Calculated properties

compound & symmetry & theory & ΔH$_{f}$ [eV atom⁻¹] \\
\hline
LaPd$_{2}$SiH & Cmcm & r²SCAN & -0.9 \\
GdPtSi & I41md & r²SCAN & -1.2 \\
C$_{12}$H$_{12}$CoN$_{8}$ & P2$_{1}$/c & r2SCAN+rVV10 & 0.0 \\
Cr$_{3}$Rh$_{5}$ & Amm2 & r²SCAN & -0.2 \\
ZnTiAs$_{2}$O$_{6}$ & Pm & r²SCAN & -1.9 \\
K8Au2OSe & Cmmm & r²SCAN & -0.7 \\
Tb6FeSb2 & P-62m & r2SCAN+rVV10 & -0.7 \\
CsCl-type SrTe & - & r2SCAN+rVV10 & -1.8 \\
Pb$_{3}$(XeF$_{2}$)$_{11}$(PF$_{6}$)$_{6}$ & C2/m & r2SCAN+rVV10 & -1.9 \\
LiRhPtSi & F$\bar{4}$3m & r²SCAN & -0.9 \\
Hf6ON & R-3 & r²SCAN & -1.3 \\
Zr$_{2}$Pt$_{9}$Ge & P4/mmm & r²SCAN & -0.8 \\